Calculations on Ca2SiO4 (Fd-3m) with DFT-r2SCAN yield a ΔHf of -3.10 eV per atom. Experimentally, Ca2SiO4 (orthorhombic) has a formation enthalpy of -2318 kJ/mol.
Calculations on marshite (copper(I) iodide) with HSE06+D3 yield a ΔHf of -0.27 eV per atom. When it is measured, the formation enthalpy is -67.8 kJ/mol (marshite, 298 K).
With DFT-r2SCAN, we obtain for perovskite potassium cobalt fluoride a ΔHf of -2.62 eV per atom.
Calculations on Sr2LaInSe4 (Cmmm) with r²SCAN+rVV10 yield a ΔHf of -1.95 eV per atom.
With r²SCAN+rVV10, we obtain for KAu3S2 (P-3m1) a ΔHf of -0.43 eV per atom.
With DFT-PBE, we obtain for CsNiCrF6 (F-43m, cubic) a ΔHf of -2.27 eV per atom.
Calculations on Li3Sn (Fm-3m, cubic) with DFT-PBE yield a ΔHf of -0.39 eV per atom.
With r²SCAN+U, we obtain for Li2Ni3IrO8 (C2/m, monoclinic) a ΔHf of -1.27 eV per atom.
Calculations on La2Mn2Ti2O11 (Cm, monoclinic) with DFT-r2SCAN yield a ΔHf of -3.02 eV per atom.
Calculations on Cs2NiO3 (Cmcm, orthorhombic) with r²SCAN+U yield a ΔHf of -1.10 eV per atom.
With DFT-r2SCAN, we obtain for KBaMnFeS4 (C2, monoclinic) a ΔHf of -1.41 eV per atom.
With r²SCAN+rVV10, we obtain for half-Heusler TiPtSn (F-43m) a ΔHf of -0.93 eV per atom.
With DFT-PBE, we obtain for Ca8GeC (Fm-3m, cubic) a ΔHf of -0.01 eV per atom.
With DFT-r2SCAN, we obtain for Ti3Cu (Pm-3m, cubic) a ΔHf of 0.04 eV per atom.
Calculations on (P3N3Br2Cl4)(Br2) (Cm, monoclinic) with r²SCAN+D4 yield a ΔHf of -0.53 eV per atom.
With DFT-r2SCAN, we obtain for BaY3H6 (P-3m1, trigonal) a ΔHf of -0.65 eV per atom.
With DFT-r2SCAN, we obtain for CsZn2InF6 (Fm-3m, cubic) a ΔHf of -2.49 eV per atom.
With HSE06+D3, we obtain for Sc2O2ClF (Pmmn, orthorhombic) a ΔHf of -3.58 eV per atom.
With DFT-r2SCAN, we obtain for Na4Ba3N (P63/m, hexagonal) a ΔHf of -0.24 eV per atom.
Calculations on OsBi2Sb2Br2 (I4/m, tetragonal) with DFT-PBE yield a ΔHf of -0.23 eV per atom.
With r²SCAN+rVV10, we obtain for BaHgCdAs2 (I-4m2, tetragonal) a ΔHf of -0.63 eV per atom.
Calculations on Rb2Y2SnSe5 (P21/m, monoclinic) with r²SCAN+rVV10 yield a ΔHf of -1.68 eV per atom.
Calculations on Lu2CdO4 (Fd-3m, cubic) with DFT-r2SCAN yield a ΔHf of -3.06 eV per atom.
Calculations on ReFeB (Pnma, orthorhombic) (NSP calculation) with DFT-r2SCAN yield a ΔHf of -0.10 eV per atom.
With r²SCAN+U, we obtain for FeTcF7 (Cm, monoclinic) a ΔHf of -2.44 eV per atom.
Calculations on PbSc2S4 (Pnma) with r²SCAN+rVV10 yield a ΔHf of -1.79 eV per atom.
Calculations on LuSeF (Pnma, orthorhombic) with DFT-r2SCAN yield a ΔHf of -3.12 eV per atom.
With DFT-r2SCAN, we obtain for Ba2SnTcO6 (P4/mmm) a ΔHf of -2.43 eV per atom.
Calculations on CeAsS (P4/nmm) with DFT-PBE yield a ΔHf of -1.57 eV per atom.
With DFT-r2SCAN, we obtain for NaOsO3 (Fd-3m, cubic) a ΔHf of -1.38 eV per atom.
With DFT-r2SCAN, we obtain for sodium gallium hydride (I-4, tetragonal) a ΔHf of -0.14 eV per atom.
Calculations on Cs2PdBr2Cl3 (P4/mmm, tetragonal) with HSEsol yield a ΔHf of -1.37 eV per atom.